Simulation summary

formula  symmetry  case  theory  remark  result
interstitial carbon near the 4H-SiC(11-20)/SiO2 interface  -  4.6 Å into the amorphous SiO2 from interface 2, bonded to 1 O + 1 Si at charge +2, bonded to 1 O + 2 Si at charge -2, Fermi level at the VBM of 4H-SiC, against graphite  r2SCAN  one site in one model; includes a wider rearrangement of the stack; its rebonding leaves an atom further out short of a bond; not converged with the cell's size; not checked against measurements  formation energy for a defect charge of +2 3.49 eV
ruthenium  Fm-3m, No. 225  under a constant hydrostatic pressure of 4 GPa, in tension along [111], other stresses relaxed, stress and strain counted from the hydrostatic state  r2SCAN  not checked against measurements; in r2SCAN an instability sets in before the peak  ideal tensile strength (first maximum of the true stress) 55.4 GPa; engineering tensile strain at peak stress 20 %
the reaction Mo(acac)3* → Mo(CH3C(O)CC(CH3)O)(acac)2* + H* on Mo(110) precovered with 14.3 Zn per nm²  -  1.75 nm² cell, acac: acetylacetonate  optB88-vdW//rev-vdW-DF2  the same calculation in rev-vdW-DF2 missed its lab check on clean surfaces' barriers; the clean surface was searched harder than the layer; it binds differently on the clean surface  transition-state energy relative to that on the clean surface, both referenced to the gas phase 6.70 eV
CH2CO on the Al/Ru-terminated (110) surface of RuAl  -  -  RPBE//rev-vdW-DF2  the same calculation in rev-vdW-DF2 missed its lab check; some starts fell apart, so it may be short-lived  adsorption energy E_ads (negative = bound) -1.17 eV; reaction energy to form it from the gases CH4, H2O and H2 2.78 eV
homogeneous gas reaction in which MoBr4 oxidatively adds HI to afford MoHBr4I  -  -  ωB97X-D3(BJ)  a species has a lower, rearranged form  change in entropy from reactants to products at 298 K and 1 bar -146.5 J/(mol K); ZPE contribution to the enthalpy of reaction 10.2 kJ/mol
pristine Ta(110)  -  surface Ta atom (bonded to 10 Ta, and to 2 C of the adsorbate; 0.1 Å above the adsorbate-free surface's top heavy atom) beside reacted hexafluorobutadiene (split into 4 × F (on Ta) and C4F2 (on Ta)), coverage 0.81 per nm²  RPBE ΔSCF on r2SCAN+rVV10 geometries  its lab check passed, but had no case like this; other products may be lower  binding energy of the Ta 4f7/2 photoemission line (zero at the Fermi level, calibrated using one measured line) 22.12 eV; Ta 4f7/2 core-level shift with respect to the substrate line 0.55 eV
germanium  -  substitutional Cr dopant (Cr_Ge), at the measured lattice, charge 0, spin 1, about Td symmetry, nucleus: Ge with 3 Ge at 2.45 Å and 1 Cr at 2.48 Å, 2.48 Å from the atom with the most spin, mean of 4 alike  HSE06  may be spin-contaminated; the isotropic part lacks core polarization  ⁷³Ge isotropic HF parameter a 40.6 MHz; uniaxial part (A∥ − A_iso)/2 of the Ge-73 hyperfine tensor 5.15 MHz
rutile TiO2  P42/mnm  Tc on Ti's site, charge -1, spin 1, about D2h symmetry, nucleus: Ti with 6 O at 1.92 to 1.98 Å, 3.6 Å from the atom with the most spin, mean of 4 alike  DD-PBE0 on HSE06 geometries  not checked against measurements  nuclear quadrupole coupling constant C_Q of ⁴⁷Ti 12.3 MHz
gaseous CF3COOH  -  name: trifluoroacetic acid  G0W0@ωB97X-D3(BJ)//ωB97X-D3(BJ)  -  IE of occupied level 7, numbered from the top with degenerate levels merged 17.5 eV; IE of occupied level 8, numbered from the top with degenerate levels merged 17.5 eV; IE of occupied level 9, numbered from the top with degenerate levels merged 18.1 eV
intermediate complex in the gas-phase protolytic reaction between Ta(OH)3I2 and H2O forming Ta(OH)4I and HI  -  singlet, whose only reacting bonds are the old H-O and the new Ta-O  r2SCAN-D4//ωB97X-D3(BJ)  not checked against measurements  ΔH(298 K) relative to separated reactants -31.4 kJ/mol
third transition state in the aqueous cleavage of the Hf-O bond of Hf(OH)3-OTi(OH)3 (a cluster model of doped or mixed HfO2) by H2O2 (keeping its O-O bond)  -  3 further explicit waters, etchant at 1 mol/L, a path on which the metal first binds the new group; at this point: 2 H transfers  B3LYP-D4/C-PCM  -  Hf–O(leaving group) distance 2.206 Å; unsigned wavenumber of the imaginary mode 802 1/cm
amorphous In2O3  -  O atom (neighbours In at 2.14 Å (which has 5 O), In at 2.15 Å (6 O), In at 2.21 Å (5 O), In at 2.38 Å (6 O); 2.42 Å from the defect) at an O vacancy (charge 0; the missing O was bonded to 4 In; nearest metals In at 2.0 Å, In at 2.2 Å, In at 2.5 Å, In at 2.5 Å and In at 3.4 Å)  r2SCAN  not checked against measurements; a learned potential made the glass; it may ionize in a larger cell; with the core hole its sign may differ  initial-state O 1s binding energy relative to the average for oxygen in the defect-free film 0.04 eV; initial-state ΔBE(O 1s) vs. the same atom without the defect 0.54 eV
beta-silicon nitride  -  complex formed by H in an interstitial position and Si-site Ge (H_i–Ge_Si), net spin 1 μB at charge 0 and 0 μB at charge -1  HISS  it has rearranged away from the named sites; one charge is never the lowest (negative U)  mass-weighted atomic displacement between the relaxed 0 and -1 charge states 2.64 amu^½ Å; largest atomic displacement between the 0 and -1 charge states 0.29 Å
N-site Nb substitutional in a freestanding hexagonal BN sheet  -  -  r2SCAN+rVV10 with spin–orbit coupling  the conduction band edge is a weakly bound state; such values missed their lab check  E_CBM - E(2+/+) 6.88 eV
amorphous HfO2 on amorphous In2O3  -  O vacancy with added NH (charge +5; spin moment 1 μB; 1.3 Å into the amorphous In2O3 from the interface; nearest its centre are O at 0.9 Å, H at 1.4 Å and N at 1.4 Å) in a stack  PBEsol on HSE06 geometries  atoms' shifts narrowly missed their lab check; one small model of the interface; includes a wider rearrangement of the stack; atoms move off their sites; the passivant doesn't stay bonded at the defect  initial-state In 3d core-electron binding energy shift (ΔCEBE) induced by the defect on one atom lying 3.6 Å from its centre, the lower in value of 2 classes at that radius 0.41 eV; initial-state In 3d BE shift due to the defect for the atom with the higher of 2 distinct values 3.6 Å from its center 0.73 eV; change in initial-state O 1s binding energy caused by the defect at one atom 3.8 Å from its centre 0.16 eV; change in initial-state O 1s binding energy caused by the defect at one atom 3.9 Å from its centre 0.05 eV; change in initial-state O 1s binding energy caused by the defect at one atom 4.2 Å from its centre 1.14 eV
Ni(100) (FM state) with Si on one Ni site 1.7 Å deep  -  -  BEEF-vdW on rescaled rev-vdW-DF2 geometries  the same calculation in rev-vdW-DF2 missed its lab check on pure metals  substitution energy of Si for Ni relative to solid Si and ferromagnetic bulk Ni -1.50 eV; segregation energy E_seg with respect to the same type of site at a depth of 5.2 Å (negative if this site is favoured) 0.02 eV